Simulation summary

A (110) slab of Ba₂Cd (I4/mmm) (d_slab = 14.8 Å) was studied in GGA-PBEsol, where its surface energy per unit area equals 0.42 J m-2.
Within r²SCAN, a neutral vacant Zr site (next to 4 S and 2 Se) in a sheet of Zr₃S₂Se₄ (27 atoms per supercell) (remark: doubtful) is found to have a CBM depth below vacuum of 4.75 eV.
Pb incorporated on the Al sublattice (site 2 of 2) in KAlS₂ (C2) (1 in every 8 substituted) was studied in DD-RSH-CAM, where its calculated max. energy gap near EF equals 2.743 eV, its calculated E_gap (HOMO-LUMO) equals 2.685 eV, its M_tot per cell equals 1 μB and its largest local spin magnetic moment μ_spin equals 0.244 μB.
Cd₅HgS₃Se₃ (Cm) was studied in r2SCAN0, where its calculated bandgap energy equals 2.29 eV.
Within optB88-vdW, N incorporated on the O sublattice in antiperovskite rubidium auride oxide (Pm3̄m) (1 in every 7 substituted) (remark: doubtful: the moment doesn't fit the electron count, so bands are partly filled on this k-mesh) is found to have a M_tot per cell of 1.197 μB and a largest local spin magnetic moment μ_spin of 1.186 μB.
The (001) surface of WSi (P4/nmm) (11.2 Å film) was studied in mBEEF, where its average DOS within approximately ±0.2 eV of the Fermi level equals 0.789 states/eV per atom.
Within PET-OMAD-S (machine-learned potential), Ta₄ReMo₂Ir (Pmmm) is found to have a θD from the mean sound velocity of 331.0 K.
Y₄Sn₃Si₅ (C2) was studied in HSE, where its calculated bandgap energy equals 0.00 eV.
Within HISS, a (110) slab of Rh₂ZnB (Cmcm) (d_slab = 11.2 Å) is found to have an electron work function of 4.05 eV.
Within BLYP, a (100) slab of BaZn₂Bi₂ (I4/mmm) (d_slab = 7.5 Å) is found to have a surface energy per unit area of 0.31 J m-2.
Within DD-RSH-CAM, Cs₂PbCl₂At₂ (I4/mmm) is found to have a calculated max. energy gap near EF of 4.059 eV and a calculated E_gap (HOMO-LUMO) of 4.059 eV.
AuAgIn (I4mm) was studied in OFR2 (remark: doubtful: it includes the strain energy of another functional's geometry), where its enthalpy of formation equals -0.06 eV/atom.
Within PBE0, Ga incorporated on the Sb sublattice in Sb₂Se₂Te (R3̄m) (1 in every 26 substituted) is found to have a calculated max. energy gap near EF of 1.567 eV and a calculated E_gap (HOMO-LUMO) of 1.567 eV.
Ir incorporated on the Co sublattice in CoAsO₄ (Pnc2) (1 in every 4 substituted) was studied in r²SCAN, where its lattice parameter along the a axis equals 4.803 Å, its b lattice parameter equals 4.272 Å, its cell parameter along the c axis equals 5.316 Å, its ⟨dNN⟩ (dopant site, 6-fold coordination) equals 1.990 Å and its ΔV_atom/V_atom equals 3.508 %.
AgCu5P (P4/mmm) was studied in HISS, where its average DOS within approximately ±0.4 eV of the Fermi level equals 0.216 states/eV per atom.
A neutral Si-on-Ni antisite (4-fold site) in LaNi₂Si₂ (P4/nmm) (30-atom cell, chemical potentials of the pure elements) was studied in MACE-MPA-0 (machine-learned potential), where its defect formation energy equals 0.52 eV.